Simulation summary

CaLaNi4In2 (Pmm2), neutral V_La, 32-atom supercell, elemental reference states | r2SCAN+rVV10 | defect formation enthalpy ΔH_f 3.26 eV
RbC(0 1 0) (Pnma), 7.0 Å thick | DFT-r2SCAN | EA 0.59 eV
Cs2KNiF6(1 1 0) (Fm-3m), 12.5 Å thick | DFT-PBEsol | magnetization M 0.10 μ_B/atom
InSn3Se4 (P4/mmm) | DFT-PBEsol (remark: without LO-TO splitting) | highest phonon wavenumber at q = 0 (without LO–TO splitting) 129 1/cm
HfZrMoIr (F-43m) | r2SCAN-L | density of states within about 0.4 eV of the Fermi energy 0.808 states/eV per atom
Ba3Pb5 (Cmcm), Ga_Pb (11-fold site), 1 out of 20 | DFT-PBEsol | density of states within about 0.4 eV of the Fermi energy 0.490 states/eV per atom
AlB2(10-11) (P6/mmm), 10.2 Å thick | DFT-r2SCAN | calculated band gap E_g 0.00 eV
YbFeGe (C2/m), (010) surface, 4.1 Å film | DFT-PBEsol | magnetization M 0.59 μ_B/atom
TaW3S3Se5 (P1), V substituting for W (next to 1 S and 5 Se), 1 in 6 | r2SCAN+D3(BJ) | lattice constant a 3.295 Å | unit cell dimension b 5.704 Å | c-axis length 13.04 Å | average nearest-neighbor distance at the 6-coordinate dopant site 2.464 Å | change in cell volume per atom -0.400 %
NaN3(10-10) (R-3m), 7.4 Å thick | LAK (remark: doubtful: it includes the strain energy of another functional's geometry) | surface energy σ 0.53 J/m²
PtPd5GeSi2 (Amm2) | DFT-r2SCAN | density of states within about 0.4 eV of the Fermi energy 0.215 states/eV per atom
Ag5Cu3 (Cm), neutral Cu vacancy (next to 8 Ag and 4 Cu), 32-atom cell, Cu-rich | AM05 (remark: doubtful: it includes the strain energy of another functional's geometry) | defect formation enthalpy ΔH_f 1.23 eV
V2Ti2O7 (P-1) | MACE-MPA-0 (machine-learned potential) | atomic volume 12.6 Å3/atom
MgHf2Ni2(1 0 0) (P4/mbm), 3.6 Å thick | DFT-HSE06 | calculated band gap E_g 0.00 eV
TaAg2Pt2 (Cm) | DFT-PBEsol | bulk modulus B 208 GPa
BaAu3Tl3 (Pmmn) | DFT-PBEsol | atomic volume 25.3 Å3/atom